crystal  symmetry  case  theory  remark  total spin moment m$_{s}$ of the cell [μ_B]  largest on-site spin moment [μ_B]
LiBSiO4  I-4  zinc-on-boron substitution, substitution level 1/5  r2SCAN+rVV10  -  1  0.138
SnC  P6$_{3}$mc, hexagonal  neutral Va$_{Sn}$ (site 1 of 2), 32-atom supercell at +0.8% (0001) epitaxial strain  r2SCAN+D3(BJ)  -  2.018  0.535
Al$_{2}$In$_{2}$PAs$_{3}$  R3m, rhombohedral  Ge$_{Al}$ (site 2 of 2), 1 in every 8 substituted  PBE+D3(BJ)  doubtful  0.003  0.001
InGaN2  P3m1  neutral In vacancy (site 1 of 2), under +2.4% of biaxial strain in the (0001) plane (on the ordered crystal's own axes), 32-atom cell  DFT-PBEsol  doubtful: the moment doesn't fit the electron count, so bands are partly filled on this k-mesh  2.816  0.456
Mo$_{2}$WS$_{4}$Se$_{2}$  P3m1, trigonal  neutral Va$_{Mo}$ (next to 6 S), 36-atom supercell  rev-vdW-DF2  doubtful: the moment doesn't fit the electron count, so bands are partly filled on this k-mesh  1.742  0.248
wurtzite GaN  -  W$_{Ga}$, (0001)-oriented, in-plane biaxial strain of +0.75%, 1 of 18 sites doped  DFT-PBEsol  doubtful: the moment doesn't fit the electron count, so bands are partly filled on this k-mesh  1.962  1.169
GeSi$_{2}$N$_{4}$  I$\bar{4}$2d, tetragonal  B$_{Ge}$, 1 in every 4 substituted  DFT (r2SCAN)  -  1  0.071
NaSnSb  P63mc  neutral Sn vacancy, 24-atom cell  DFT-PBEsol  doubtful: the moment doesn't fit the electron count, so bands are partly filled on this k-mesh  0.710  0.088
AlBN2  P3m1  neutral N vacancy (next to 1 B), 36-atom cell  PBE+D3(BJ)  -  1  0.342
NiMn$_{3}$F$_{8}$  P2/m, monoclinic  neutral Va$_{Mn}$ (site 2 of 2), 24-atom supercell  DFT-PBEsol  -  11  4.210
VTiO$_{3}$  R3c, rhombohedral  neutral Ti$_{V}$, 40-atom supercell  DFT-PBEsol  not the ground state; doubtful: the moment doesn't fit the electron count, so bands are partly filled on this k-mesh  9.713  1.107
Ge$_{5}$SiN$_{8}$  Pm, monoclinic  In$_{Ge}$ (site 3 of 5), x_In = 10%  SCAN  -  1  0.438
argutite (GeO$_{2}$)  -  N$_{O}$, 1 in every 16 substituted  PBE+D3  -  1  0.931
FePTe$_{3}$  -  neutral Va$_{P}$ in a sheet, 30-atom supercell  DFT-PBE  doubtful: the moment doesn't fit the electron count, so bands are partly filled on this k-mesh  3.231  0.606
Mg3ZnO4  Cmmm  neutral Mg vacancy (site 1 of 2), 32-atom cell  WC  -  2  0.184
NiO  R-3m  neutral O vacancy, 28-atom cell  DFT (r2SCAN)  -  0.000  1.547
In$_{5}$P$_{2}$AsSb$_{2}$  Cm, monoclinic  neutral Va$_{In}$ (next to 1 P and 3 Sb), 30-atom supercell  HSE06+D3(BJ)-ATM  doubtful  1  0.185
Cs2AgInCl6 double perovskite  Fm-3m  neutral Cs vacancy, 30-atom cell  PBE+D3(BJ)  doubtful  0.183  0.058
HfOS  P2$_{1}$3, cubic  As$_{S}$, 1 in every 8 substituted  revPBE  -  1  0.275
Ti$_{3}$SrBa$_{2}$O$_{9}$  P4mm, tetragonal  neutral Va$_{Ti}$ (site 3 of 3), 30-atom supercell  DFT (LDA)  doubtful: the moment doesn't fit the electron count, so bands are partly filled on this k-mesh  3.668  0.513
Zr2GeSiO8  I-4  neutral Zr vacancy (site 1 of 2), 24-atom cell  DFT (r2SCAN)  -  4  0.551
ZrCrO$_{3}$  Pnma, orthorhombic  N$_{O}$ (2-fold site), x_N = 4.17%  DFT-PBEsol  not the ground state  30.95  2.858
Ga$_{2}$InPAs$_{2}$  P3m1, trigonal  Se$_{As}$ (next to 1 Ga and 3 In), x_Se = 25%  WC  doubtful  0.000  0.000
CsCdBr3  P63/mmc  Sb substituting for Cd, 1 in 6  DFT (r2SCAN)  -  0.997  0.365
HfZrSnSe6  P3m1  Sb substituting for Se (site 1 of 6), 1 in 24  DFT (r2SCAN)  doubtful: the moment doesn't fit the electron count, so bands are partly filled on this k-mesh  0.700  0.115
MoTe$_{2}$  -  Sb$_{Te}$ in a sheet, x_Sb = 7.14%  PW91  doubtful: the moment doesn't fit the electron count, so bands are partly filled on this k-mesh  0.555  0.076
MnInO$_{3}$  P6$_{3}$/mmc, hexagonal  Sn$_{Mn}$, x_Sn = 25%  hybrid DFT (HSE06)  not the ground state  12.29  3.358
CdMgSSe  P3m1, trigonal  Ag$_{Cd}$, 1 in every 9 substituted  hybrid DFT (HSE06)  doubtful  1  0.245
CuCaF$_{4}$  I4/mcm, tetragonal  neutral Va$_{Ca}$, 24-atom supercell  DFT (r2SCAN)  -  2  0.434
GaIn$_{3}$Se$_{3}$S  P3m1, trigonal  Hg$_{Ga}$, 1 in every 4 substituted  PBE+D3(BJ)  doubtful: the moment doesn't fit the electron count, so bands are partly filled on this k-mesh  0.555  0.033
Cd4MnS5  Cm  neutral Cd vacancy (site 1 of 4), 30-atom cell  DFT-PBEsol  -  13  3.842
K6ZnS4  P6_3mc, #186  substitutional arsenic impurity at the sulfur site (As_{S}) (7-fold site), dopant: As, 12.5%  PBE+D3  -  1  0.306